As3 Au1 Hf1 La1 in P2₁/m was studied in r²SCAN, where its Hf-site field-gradient asymmetry parameter equals 0.74.
Holes in CdIn4As4Se in R3m was studied in HSE06 + spin-orbit coupling, where its (PF/τ)_max (900 K) equals 27 ×10¹⁰ W/(m K² s).